Simulation summary

1. CoMn5O12 [C2/m, no. 12]: r²SCAN+U+rVV10 elastic tensor component C11 372 GPa, elastic tensor component C12 74.1 GPa, elastic tensor component C13 20.6 GPa, elastic tensor component C22 372 GPa, elastic tensor component C23 20.7 GPa, elastic tensor component C33 47.2 GPa
2. Pd3Bi2Sb2 [C2/m, no. 12]: r2SCAN meta-GGA n(Pd 4d) per atom summed over filled states 9.3, normalized first moment of the occupied Pd 4d projected density of states about EF -3.43 eV, n(Bi 6s) per atom summed over filled states 1.8, normalized first moment of the occupied Bi 6s projected density of states about EF -11.10 eV, n(Bi 6p) per atom summed over filled states 3.1, normalized first moment of the occupied Bi 6p projected density of states about EF -3.22 eV
3. RbAg2PSe2S2 [C2, no. 5]: r²SCAN+rVV10 CBM effective mass 0.27 m_e
4. BaSrW2O8 [I-4m2]: HSE06 hybrid DFT calculated E_gap 6.12 eV
5. CsCaBi [P4/nmm, no. 129]: r²SCAN+rVV10 modulus of the calcium nuclear quadrupole coupling e²Qq/h 1.58 MHz, highest nuclear quadrupole resonance frequency of calcium 0.339 MHz, Vzz(Bi) 8.72 ×10²¹ V/m², asymmetry parameter η of the Bi EFG tensor 0.00, modulus of the bismuth nuclear quadrupole coupling e²Qq/h 89.0 MHz, highest nuclear quadrupole resonance frequency of bismuth 14.8 MHz
6. NiZrS2 [Pnma, no. 62]: r2SCAN meta-GGA modulus of the zirconium nuclear quadrupole coupling e²Qq/h 6.17 MHz, highest nuclear quadrupole resonance frequency of zirconium 1.72 MHz
7. Sr3ScSn2O9 [P-3m1, no. 164]: r2SCAN meta-GGA calculated E_gap 0.00 eV
8. TiIrGe [P-62c]: r2SCAN meta-GGA Vzz(Ti) -3.05 ×10²¹ V/m², asymmetry parameter η of the Ti EFG tensor 0.32, modulus of the titanium nuclear quadrupole coupling e²Qq/h 18.2 MHz, highest nuclear quadrupole resonance frequency of titanium 3.86 MHz, Vzz(Ge) 4.17 ×10²¹ V/m², asymmetry parameter η of the Ge EFG tensor 0.80